Formula & Symmetry & System & Theory & Atomic volume [Å3/atom] \\
\hline
NaCaLaF6 & P3 & -2% biaxial strain in the (0001) plane & PET-OMat-S (machine-learned potential) & 13.4 \\